DFT results

DFT (PBEsol) run on CaPdNiP₂, slab model of the (100) surface, with a thickness of about 8 Å finished: density of states within about 0.2 eV of the Fermi level = 0.417 states/eV per atom
hybrid DFT (HSE06) run on Zr₆AlAs₂ in P6̄2m, #189 finished: density of states within about 0.2 eV of the Fermi level = 0.225 states/eV per atom
DFT (LDA) run on Sc₃Ru₂Co in Cmmm, #65 finished: density of states within about 0.2 eV of the Fermi level = 0.788 states/eV per atom
DFT (PBEsol) run on LaGa₃ in C2/m, #12, (001)-oriented surface, t_film = 6.9 Å finished: density of states within about 0.2 eV of the Fermi level = 0.668 states/eV per atom
hybrid DFT (HSE06) run on YNiAu in P2₁/c, #14, (001)-oriented surface, t_film = 3.4 Å finished: density of states within about 0.2 eV of the Fermi level = 0.461 states/eV per atom
DFT (PBEsol) run on Sc3FeGa3Sn2 in P-62m, (10-10) surface, 6.0 Å film finished: density of states within about 0.2 eV of the Fermi level = 0.672 states/eV per atom
DFT (r2SCAN) run on BaCa2Mg in P4/mmm, (110) surface, 11.1 Å film finished: density of states within about 0.2 eV of the Fermi level = 1.348 states/eV per atom
DFT (r2SCAN) run on Cu₈Si in I4/mmm, #139, (110)-oriented surface, t_film = 16.0 Å finished: density of states within about 0.2 eV of the Fermi level = 0.307 states/eV per atom